Computed values

Calculations on SrCa3O4 in Pm-3m with PBEsol yield a formation energy of -2.95 eV per atom.